{"compound": "SnHfSi2O8", "space_group": "I-4m2", "system": "neutral Si monovacancy (V_Si) (site 1 of 2), supercell of 36 atoms", "method": "RPBE", "net magnetic moment of the simulation cell (spin only) [μB]": 4, "maximum local spin moment [μB]": 0.862}